Simulation summary

Calculations on RbLuTe2 [P6_3/mmc] with r²SCAN yield a magnetization M of 0.00 μB/atom.
With r²SCAN, we obtain for ThCr2Si2-type LuIr2Si2 a magnetization M of 0.00 μB/atom.
Calculations on NaGdIrH6 [F-43m] with r²SCAN yield a density of 6.95 g/cc, a cohesive energy of the solid of 3.46 eV per atom and a density of states at the Fermi energy of 0.21 per eV per atom.
With vdW-DF3-opt2, we obtain for Sr3CdCl8 [R-3m] a volume per atom of 28.8 Å³ per atom.
With r²SCAN+rVV10, we obtain for KRh2P2 [I4/mmm] a magnetization M of 0.00 μB/atom.
With r²SCAN, we obtain for LiEuAlF6 [P2_1/c] a formation energy of -3.80 eV per atom.
With r²SCAN+rVV10, we obtain for antiperovskite silver sulfide bromide a volume per atom of 22.6 Å³ per atom.
Calculations on Tl2Ag2ZrSe4 [C2/m] with r²SCAN+rVV10 yield a volume per atom of 24.4 Å³ per atom.